| Formula | System | Functional | Remark | ΔE‡ (forward) [eV] | Reverse barrier [eV] | Energy change of the reaction (products minus reactants) [eV] |
|---|---|---|---|---|---|---|
| normal near-interface Hf-O bond in the o-HfO2(100) on a-SiO2 system | 0.6 Å into the orthorhombic HfO2 from interface 1, total charge 0, reaction: Hf-O + H2 → Hf-H + H-O | HISS | one path at one site in one model; not checked against measurements | 1.63 | 0.95 | 0.68 |